Simulation summary

crystal  theory  result
AgBr(100)/BaNb2O6(021) heterojunction, lattice match 2  r2SCAN+rVV10 with HSE06 band edges  valence band discontinuity ΔE_v (positive if higher in AgBr) 1.51 eV; conduction band discontinuity ΔE_c (positive if higher in AgBr) -0.888 eV
P63mc PbI2(0001) [4H polytype] on R-3m RbLuS2(10-14), fit 2  r2SCAN+rVV10 with HSE06 band edges  valence band discontinuity ΔE_v (positive if higher in PbI2) -1.32 eV; conduction band discontinuity ΔE_c (positive if higher in PbI2) -2.35 eV
Fm-3m LiCl(100) on Pmc21 ScAlN2(010) [wurtzite (10-10)]  r2SCAN+rVV10 with HSE06 band edges  valence band discontinuity ΔE_v (positive if higher in LiCl) -3.02 eV; conduction band discontinuity ΔE_c (positive if higher in LiCl) 0.661 eV
PbCl2(100)/Te2SO7(010) heterojunction  r2SCAN+rVV10 with HSE06 band edges  valence band discontinuity ΔE_v (positive if higher in PbCl2) 1.29 eV; conduction band discontinuity ΔE_c (positive if higher in PbCl2) 0.722 eV
NaF(100)/TiO2(100) [P42/mnm] heterojunction  r2SCAN+rVV10 with HSE06 band edges  valence band discontinuity ΔE_v (positive if higher in NaF) -0.126 eV; conduction band discontinuity ΔE_c (positive if higher in NaF) 5.34 eV
LiBr(100)/CsPbCl3(100) heterojunction  r2SCAN+rVV10 with HSE06 band edges  valence band discontinuity ΔE_v (positive if higher in LiBr) -1.69 eV; conduction band discontinuity ΔE_c (positive if higher in LiBr) 2.89 eV
AlSb(110)/Ta2O5(100) heterojunction  r2SCAN+rVV10 with HSE06 band edges  valence band discontinuity ΔE_v (positive if higher in AlSb) 4.07 eV; conduction band discontinuity ΔE_c (positive if higher in AlSb) 0.934 eV
AgCoO2(0001)/PtS(101) heterojunction  r2SCAN+rVV10 with HSE06 band edges  valence band discontinuity ΔE_v (positive if higher in AgCoO2) -0.520 eV; conduction band discontinuity ΔE_c (positive if higher in AgCoO2) 0.708 eV
KMgF3(100)/ZnCl2(010) heterojunction  r2SCAN+rVV10 with HSE06 band edges  valence band discontinuity ΔE_v (positive if higher in KMgF3) -1.84 eV; conduction band discontinuity ΔE_c (positive if higher in KMgF3) 2.39 eV
GaP(110)/rhombohedral Ga2O3(01-12) heterojunction  r2SCAN+rVV10 with HSE06 band edges  valence band discontinuity ΔE_v (positive if higher in GaP) 3.20 eV; conduction band discontinuity ΔE_c (positive if higher in GaP) 0.780 eV
SnS2(0001)/tetragonal GeO2(110) heterojunction  r2SCAN+rVV10 with HSE06 band edges  valence band discontinuity ΔE_v (positive if higher in SnS2) 1.99 eV; conduction band discontinuity ΔE_c (positive if higher in SnS2) 0.526 eV
LiCl(100)/Ba2OTe(001) heterojunction  r2SCAN+rVV10 with HSE06 band edges  valence band discontinuity ΔE_v (positive if higher in LiCl) -2.73 eV; conduction band discontinuity ΔE_c (positive if higher in LiCl) 2.75 eV
AgInS2(110)/IrP3(110) heterojunction  r2SCAN+rVV10 with HSE06 band edges  valence band discontinuity ΔE_v (positive if higher in AgInS2) -1.38 eV; conduction band discontinuity ΔE_c (positive if higher in AgInS2) -0.626 eV
P213 OsSi(100) on P213 RuSi(100)  r2SCAN+rVV10 with HSE06 band edges  valence band discontinuity ΔE_v (positive if higher in OsSi) 0.183 eV; conduction band discontinuity ΔE_c (positive if higher in OsSi) 0.281 eV
Ba3MgNb2O9(0001)/BiO2(100) heterojunction  r2SCAN+rVV10 with HSE06 band edges  valence band discontinuity ΔE_v (positive if higher in Ba3MgNb2O9) 0.0746 eV; conduction band discontinuity ΔE_c (positive if higher in Ba3MgNb2O9) 2.02 eV
P63/mmc BN(0001) on C2/m Ga2O3(100)  r2SCAN+rVV10 with HSE06 band edges  valence band discontinuity ΔE_v (positive if higher in BN) 1.41 eV; conduction band discontinuity ΔE_c (positive if higher in BN) 2.76 eV